DFT results

Q: What does HSEsol give for α-Cd3P2 (space group P42/nmc)?
A: The computed band gap is 0.65 eV.
In the lab, Cd3P2 (P42/nmc) shows a band gap of 0.55 eV (tetragonal, low (cryogenic) temperature).

Task: estimate the DFT (r2SCAN) result for NdFeO3 (space group Pnma) (remark: 4f levels left out).
Answer: computed band gap 1.69 eV
When it is measured, the optical gap is 2.06 eV (orthorhombic).

Task: estimate the evGW0 result for rock-salt strontia (on the r2SCAN structure).
Answer: computed band gap 5.89 eV
Experimentally, it has a band gap of 5.8 eV.

Q: What does RPBE give for BaNd₂Ti₃O₁₀ (space group P2₁/m, #11) (remark: 4f levels left out)?
A: The computed band gap is 2.35 eV.